Calculated properties

1. CsRb2BiF6 (R3): SevenNet-l3i5 (machine-learned potential) formation energy per atom -2.72 eV/atom
2. Ag2Ga2SeSTe2 (C2): PBE0+SOC theoretical lowest direct bandgap 1.916 eV
3. Cu2CdGeSe2Te2 (Fmm2, No. 42): MS2 electronic density of states near the Fermi level (within about 0.4 eV) 0.110 states/eV per atom
4. In4GaPSb4 (R3m): SevenNet-l3i5 (machine-learned potential) bulk modulus K 39 GPa
5. SiGeO4 (I41/a, No. 88): HSE06+D3(BJ) theoretical electronic band gap 5.55 eV
6. Mg3Sc2Ru intermetallic (P4/mmm, No. 123): PET-OMat-S (machine-learned potential) Voigt–Reuss–Hill shear modulus 33.68 GPa, VRH Young's modulus 83.99 GPa, second-order elastic constant C11 131.2 GPa, second-order elastic constant C12 19.55 GPa, second-order elastic constant C13 39.24 GPa, second-order elastic constant C33 61.05 GPa
7. Ba2Ag6AlGa3 intermetallic (P-6m2, No. 187): PBEsol (remark: without LO-TO splitting) highest optical phonon frequency at Γ 255 cm-1
8. titanium nitride (Ti2N) (P-3m1, No. 164), on the lattice of Hf2N: TM electronic density of states near the Fermi level (within about 0.2 eV) 0.980 states/eV per atom, Fermi-surface average of v_F 1.977 10⁵ m/s
9. ZrSi3C4 (P-4m2, No. 115): SevenNet-0 (machine-learned potential) (remark: doubtful: the cell is unstable against strain in DFT) bulk modulus K 196 GPa
10. indium aluminum nitride (InAl4N5) (R-3m, No. 166), -0.8% biaxial strain in the (0001) plane: PBEsol (remark: without LO-TO splitting) highest optical phonon frequency at Γ 799 cm-1
11. TiPdCuGa (F-43m): HSE06 lowest optical phonon frequency at Γ (imaginary shown as negative) 121.5 cm-1
12. Cs2TlVSe4 (I-42m): mBJ (remark: doubtful) effective mass of electrons 1.99 m_e